According to GGA-PBEsol, tetragonal (P42/nmc) ZrO2 with Y on 12.5% of the cation sites and compensating vacancies on 3.12% of the O sites (clamped to the polar phase's (001) plane at 0% biaxial strain, in its own lowest orientation, one quasi-random Zr28Y4O62 cell) (remark: not checked against measurements; the tetragonal cell is distorted, and is tetragonal only on average) has a shortest edge of the pseudocubic cell of 5.090 Å, a middle edge of the pseudocubic cell of 5.105 Å and a longest edge of the pseudocubic cell of 5.268 Å.